First-principles data

## amorphous In-Ga-Zn oxide (In:Ga:Zn = 4:2:3), In atom (bonded to 6 O; 2.55 Å from the defect) at an O vacancy holding one H (charge +1; as H on metal; the missing O was bonded to 2 In and 2 Zn; nearest metals Zn at 1.8 Å, Zn at 1.9 Å, In at 2.0 Å, In at 2.6 Å and In at 3.7 Å)
LAK on r2SCAN geometries results
remark: such values missed their lab check, which had only other elements; a learned potential made the glass
¹¹⁵In quadrupolar coupling constant C_Q: -223 MHz

## amorphous In2O3, In atom (bonded to 6 O; 3.40 Å from the defect) at an O vacancy holding two H (charge +2; as one H on metal and a hydroxyl; the missing O was bonded to 4 In; nearest metals In at 2.0 Å, In at 2.3 Å, In at 2.4 Å, In at 3.0 Å and In at 3.7 Å)
HSE06 on r2SCAN geometries results
remark: such values missed their lab check, which had only other elements; a learned potential made the glass
¹¹⁵In quadrupolar coupling constant C_Q: -285 MHz

## amorphous InGaZnO4, In atom (bonded to 6 O; to 5 O without the defect; 2.71 Å from the defect) at interstitial H (charge +1; as a hydroxyl; nearest metals Zn at 2.4 Å, Zn at 2.5 Å, Zn at 2.6 Å, In at 2.7 Å and Zn at 2.9 Å)
HSE06 on r2SCAN geometries results
remark: such values missed their lab check, which had only other elements; a learned potential made the glass; includes a lasting rearrangement of the glass
¹¹⁵In quadrupolar coupling constant C_Q: 200 MHz

## amorphous In-Ga-Zn oxide (In:Ga:Zn = 3:1:2), In atom (bonded to 6 O at 2.04 to 2.63 Å), defect-free, quenched sample 4
HSE06 on r2SCAN geometries results
remark: such values missed their lab check, which had only other elements; a learned potential made the glass; the sign means little, as η is near 1
¹¹⁵In quadrupolar coupling constant C_Q: -157 MHz

## In-Ga-Zn oxide (amorphous, 2:1:1 metal atomic ratio), In atom (bonded to 6 O at 2.09 to 2.53 Å), quenched structure 6, no defects
r2SCAN results
remark: such values missed their lab check, which had only other elements; a learned potential made the glass; the sign means little, as η is near 1
¹¹⁵In quadrupolar coupling constant C_Q: -221 MHz
quadrupolar asymmetry parameter ηQ: 0.99

## non-crystalline In-Ga oxide of metal composition In:Ga = 1:1, In atom (bonded to 6 O; 3.77 Å from the defect) at interstitial H (charge +1; as a hydroxyl; nearest metals Ga at 2.5 Å, Ga at 2.6 Å, In at 2.7 Å, In at 3.0 Å and In at 3.0 Å)
LAK on r2SCAN geometries results
remark: such values missed their lab check, which had only other elements; a learned potential made the glass
¹¹⁵In quadrupolar coupling constant C_Q: 304 MHz

## In-Ga-Zn oxide (amorphous, 10:1:1 metal atomic ratio), In atom (bonded to 6 O at 2.10 to 2.36 Å), quenched structure 4, no defects
HSE06 on r2SCAN geometries results
remark: such values missed their lab check, which had only other elements; a learned potential made the glass
¹¹⁵In quadrupolar coupling constant C_Q: -250 MHz

## non-crystalline In-Zn oxide of metal composition In:Zn = 1:1, In atom (bonded to 5 O; 3.89 Å from the defect) at interstitial H (charge -1; as a hydroxyl; nearest metals In at 2.6 Å, In at 2.7 Å, In at 2.7 Å, Zn at 2.9 Å and Zn at 3.1 Å)
HSE06 on r2SCAN geometries results
remark: such values missed their lab check, which had only other elements; a learned potential made the glass; metals trap two of the electrons, and in HSE06 such forms are almost never as stable as charge +1; includes a lasting rearrangement of the glass
¹¹⁵In quadrupolar coupling constant C_Q: -245 MHz

## In-Ga-Zn oxide (amorphous, 4:1:1 metal atomic ratio), In atom (bonded to 6 O at 2.15 to 2.31 Å), quenched structure 1, no defects
HSE06 on r2SCAN geometries results
remark: such values missed their lab check, which had only other elements; a learned potential made the glass
¹¹⁵In quadrupolar coupling constant C_Q: -174 MHz